DFT results

TiMn2Te6 (No. 12); DFT (LDA); magnetic moment: 0.55 μB/atom
Mo4GaTe4Se4 (No. 216), (001)-plane biaxial strain: +1.5%, cell clamped out of plane; DFT-PBEsol; computed E_gap: 0.00 eV
Zr2IrAu (No. 26), fixed Zr2NiAu cell; TASK; density of states within about 0.2 eV of the Fermi energy: 0.531 states/eV per atom
CsCaSbCl6 (No. 149), (0001)-plane biaxial strain: +1%, cell clamped out of plane; MACE-MPA-0 (machine-learned potential); E_strained − E_unstrained: 0.717 meV/atom; direction-averaged in-plane stress σip (positive for tension): 0.286 GPa
V2Ni12Si7 (No. 147); DFT-PBEsol; enthalpy of formation: -0.53 eV/atom
C10H8N2 (P21/c), at 3 GPa; PBEsol+D3(BJ); effective mass of electrons: 4.46 mₑ
PtWSe4 (No. 12); r2SCAN+rVV10; average volume per atom: 22.5 Å^3/atom
AlTi2C (No. 65); WC (remark: doubtful: it includes the strain energy of another functional's geometry); enthalpy of formation: -0.26 eV/atom
BaMgIn3 (No. 119), under 3 GPa pressure; hybrid DFT (HSE06); computed E_gap: 0.00 eV
Zr2Pd2InAs (No. 122); DFT-PBEsol; average volume per atom: 19.9 Å^3/atom
ZrTiPd2Cu2Al2 (No. 115); DFT (r2SCAN); average volume per atom: 15.0 Å^3/atom
SnNi5 (P-62m); DFT-PBEsol; average volume per atom: 11.7 Å^3/atom